compound  space group  case  lab value  method  remark  result
trigonal WAlN$_2$  P3m1  -  -  DFT (PBEsol)  -  V/N 11.0 Å³/atom
trigonal ZrSnS$_2$SeTe  P3m1  m/n superlattice, m = 2, n = 2  -  optB88-vdW  -  calculated bandgap energy 0.00 eV
YNbO4  I-4m2  -  YNbO4 (β-fergusonite, C2/c): density = 5.57 g/cm³ (calculated from cell)  DFT (PBE)  -  length of lattice vector a 4.023 Å; cell parameter along the c axis 11.08 Å; density 4.554 g/cc; average nearest-neighbor distance 2.024 Å; mean interatomic distance between niobium and its 6 nearest neighbouring atoms 2.011 Å
InGaS2  -  sheet, two layers, parallel, S over a hollow  -  HSE06@PBE  doubtful  ionization potential 6.86 eV
TiAl3-type TaGa$_3$  -  -  -  PET-OMat-S (machine-learned potential)  -  ΔH$_f$ -0.16 eV per atom
WSSe  -  sheet  -  DFT-LDA  doubtful  ionization potential 6.01 eV
CdI$_2$  -  free-standing 2D crystal  -  PBE+D3(BJ)  -  CBM depth below vacuum 3.83 eV
HfS2  -  sheet, two layers, parallel, S over S  -  HSE06@PBE  -  ionization potential 6.87 eV
rhombohedral LaYCF  R-3m  m/n superlattice, m = 4, n = 4  -  PET-MAD-S 1.6 (machine-learned potential)  -  ΔH$_f$ -1.75 eV per atom
InGaAl2P4  R3m  2 + 2 superlattice  -  DFT (PBEsol)  -  density 3.493 g/cc; average nearest-neighbor distance 2.379 Å; length of lattice vector a 3.932 Å; cell parameter along the c axis 77.21 Å; mean interatomic distance between indium and its 4 nearest neighbouring atoms 2.493 Å; mean interatomic distance between gallium and its 4 nearest neighbouring atoms 2.386 Å
rhombohedral ScInB$_2$O$_6$  R32  m/n superlattice, m = 2, n = 2  -  MACE-MPA-0 (machine-learned potential)  -  modulus of rigidity (Hill average) 72.14 GPa; Young's modulus (Voigt–Reuss–Hill average) 186.4 GPa; Poisson's ratio (Voigt–Reuss–Hill average) 0.292; isotropic aggregate V$_P$ 7.520 km s⁻¹; transverse acoustic velocity v$_T$ in polycrystalline form 4.074 km s⁻¹; Debye characteristic temperature from elastic data 616.2 K
CrSe$_2$  -  free-standing 2D crystal, parallel-stacked bilayer with Se directly above non-interfacial Se  -  r2SCAN+rVV10  -  density of states N(E) averaged over approximately E$_F$ ± 0.2 eV 0.593 states/eV per atom; spin polarisation near the Fermi level 57.58 %; largest atomic spin magnetic moment 2.634 μB; bilayer binding energy 0.398 J m-2